{"compound": "Ir thermal ALD on Ir(100) with Ir(CH₂CHCH₂)₃ as the precursor and N₂H₄ as the co-reactant", "system": "doses: 10 Pa for 2 s then 100 Pa for 10 s, with 5 s purges", "method": "a mean-field microkinetic model on optB88-vdW//rev-vdW-DF2 (worse than guessing on published processes)", "remark": "this model missed its lab check; the model has no sink for the precursor's carbon, so any that stays limits growth; saturation is unsure, as dense layers rebuild the surface; no growth of Ir, with solid C favoured; that may be false, as this functional puts deposition too far uphill", "net Ir loading per cycle at T = 100 °C [atoms/nm²]": 0.00, "net Ir loading per cycle at T = 200 °C [atoms/nm²]": 0.0052, "net Ir loading per cycle at T = 300 °C [atoms/nm²]": 0.12}